Calculated properties

We ran RPBE against the same structure on orthorhombic BCrO3 (Pnma, orthorhombic) (compare: structure) and found that its E − E_ref (RPBE, ref: lower-energy structure in the trial report) is 40 meV atom⁻¹.
We ran RPBE against the same structure on rhombohedral CdCsTe3Y (R3m, rhombohedral) (compare: structure) and found that its E − E_ref (RPBE, ref: lower-energy structure in the trial report) is 40 meV atom⁻¹.